r2SCAN gives the F_O defect in a-In-Zn-O (In/Zn = 1/5) (at an O position whose bonds to Zn were 1.94, 1.94, 2.03 and 2.14 Å long before the defect was created) (remark: a learned potential made the glass; not checked against measurements; one site in one model) a Fermi level, counted upwards from the conduction band minimum, at which the ion takes two electrons and parts into a neutral O vacancy and a distant ion (charge +1) of 0.94 eV. DD-r2SCAN gives the (Mg_Si–B_Si) defect complex in 4H-silicon carbide (P63mc) (both on k sites of Si, spin moment 1 μB in charge state -2 and 0 μB in charge state -3, metastable in charge state -3) (remark: the pair isn't bound at some charges; such values missed their lab check) a reorganisation energy λ for q = -2, starting at the q = -3 equilibrium geometry of 0.43 eV, a Huang–Rhys S of the final charge state -2 after a vertical transition at the geometry of charge state -3 of 5.5, a 1D effective phonon energy ħΩ, charge -2, -2/-3 CCD of 70 meV, a reorganisation energy λ for q = -3, starting at the q = -2 equilibrium geometry of 0.46 eV, a Huang–Rhys S of the final charge state -3 after a vertical transition at the geometry of charge state -2 of 5.6 and a 1D effective phonon energy ħΩ, charge -3, -2/-3 CCD of 76 meV.